| compound | symmetry | case | functional | remark | total energy with respect to the I212121-ordered phase [meV atom⁻¹] |
|---|---|---|---|---|---|
| MgSiAsP | P1 | P1 order with 58% unlike pairs | hybrid DFT (HSE06) | - | -0.432 |
| orthorhombic CuAlSTe | Pmm2 | - | DFT (r2SCAN) | - | 11.02 |
| monoclinic CuAlSSe | Pc | P1 ordering, 50% unlike pairs | mBEEF | doubtful: it includes the strain energy of another functional's geometry | -1.228 |
| monoclinic TiSSe | Pc | - | PET-OMAD-S (machine-learned potential) | - | 1.055 |
| orthorhombic MgSnCSe | Pmm2 | - | DFT (r2SCAN) | - | -6.283 |
| triclinic CdGePSb | P1 | P1 ordering, 58% unlike pairs | DFT (PBEsol) | - | -8.232 |
| monoclinic AgPAsN | C2 | C2 ordering, 50% unlike pairs | LAK | doubtful: it includes the strain energy of another functional's geometry | 126.0 |
| monoclinic KAlSeTe | P2$_1$ | - | hybrid DFT (HSE06) | - | -13.28 |
| AgAlSTe | C2 | C2 order | DFT (LDA) | doubtful: it includes the strain energy of another functional's geometry | 5.583 |
| triclinic AgGaSO | P1 | P1 ordering, 55% unlike pairs | B1WC | doubtful: it includes the strain energy of another functional's geometry | 2.200 |